formula & symmetry & case & theory & remark & isotropic hyperfine coupling constant of ⁶⁷Zn [MHz] & axial hyperfine parameter b(⁶⁷Zn) (where A∥ = a + 2b) [MHz] \\
\hline
wurtzite ZnO & P6$_3$mc & copper dopant on a zinc site, charge +1, spin 1, about C1 symmetry, nucleus: Zn with 4 O at 1.95 to 2.04 Å, 3.21 Å from the atom with the most spin, mean of 3 alike & DD-PBE0 on HSE06 geometries & the isotropic part lacks core polarization & -3.33 & -0.38 \\